Calculated properties

Pd6Ag2S (Fm-3m) (temperature: 300) was studied in Boltzmann equation in the hybrid HSE06, where its average fractional linewidth Γ/ω at T = 300 K from the HSE06 phonon BTE equals 3.06 % and its ratio of coherences' conductivity κ_C to total lattice thermal conductivity at 300 K (Boltzmann equation, HSE06) equals 12.99 %.

Within Boltzmann equation in the hybrid HSE06, alpha-quartz-type FePO4 (P3121) (temperature: 300) is found to have an average fractional linewidth Γ/ω at T = 300 K from the HSE06 phonon BTE of 8.06 %.

Within Boltzmann equation in the hybrid HSE06, Na2SiTe4Zn (I-42m) (temperature: 300) is found to have an average fractional linewidth Γ/ω at T = 300 K from the HSE06 phonon BTE of 16.23 %.

F6MgNi2 (P42/mnm) (temperature: 300) was studied in Boltzmann equation in the hybrid HSE06, where its average fractional linewidth Γ/ω at T = 300 K from the HSE06 phonon BTE equals 1.44 % and its ratio of coherences' conductivity κ_C to total lattice thermal conductivity at 300 K (Boltzmann equation, HSE06) equals 4.07 %.

MnO3Zr (R3c) (temperature: 300) was studied in Boltzmann equation in the hybrid HSE06, where its average fractional linewidth Γ/ω at T = 300 K from the HSE06 phonon BTE equals 2.70 % and its ratio of coherences' conductivity κ_C to total lattice thermal conductivity at 300 K (Boltzmann equation, HSE06) equals 7.00 %.

Within Boltzmann equation in the hybrid HSE06, CaF2O8P2V2 (C2) (temperature: 300) is found to have an average fractional linewidth Γ/ω at T = 300 K from the HSE06 phonon BTE of 6.96 % and a ratio of coherences' conductivity κ_C to total lattice thermal conductivity at 300 K (Boltzmann equation, HSE06) of 35.28 %.

Within Boltzmann equation in the hybrid HSE06, HgCdTeSe (R3m) (temperature: 300) is found to have an average fractional linewidth Γ/ω at T = 300 K from the HSE06 phonon BTE of 5.19 % and a ratio of coherences' conductivity κ_C to total lattice thermal conductivity at 300 K (Boltzmann equation, HSE06) of 3.72 %.

Li2BaGeO4 (I-42m) was studied in Boltzmann equation in the hybrid HSE06, where its average fractional linewidth Γ/ω at T = 300 K from the HSE06 phonon BTE equals 8.20 %.

In5Sb3SnTe (P1) (temperature: 300) was studied in Boltzmann equation in the hybrid HSE06, where its average fractional linewidth Γ/ω at T = 300 K from the HSE06 phonon BTE equals 1.22 % and its ratio of coherences' conductivity κ_C to total lattice thermal conductivity at 300 K (Boltzmann equation, HSE06) equals 1.67 %.

Within Boltzmann equation in the hybrid HSE06, HfO5Y2 (Pnma) is found to have an average fractional linewidth Γ/ω at T = 300 K from the HSE06 phonon BTE of 9.21 %.

Within Boltzmann equation in the hybrid HSE06, GeSe2 (Fd-3m) (temperature: 300) is found to have an average fractional linewidth Γ/ω at T = 300 K from the HSE06 phonon BTE of 5.51 %.

SnTe4Zr (Cmc21) (temperature: 300) was studied in Boltzmann equation in the hybrid HSE06+D3 (remark: relaxed again to a volume 10% smaller than its try's), where its average fractional linewidth Γ/ω at T = 300 K from the HSE06 phonon BTE equals 1.39 % and its ratio of coherences' conductivity κ_C to total lattice thermal conductivity at 300 K (Boltzmann equation, HSE06) equals 1.93 %.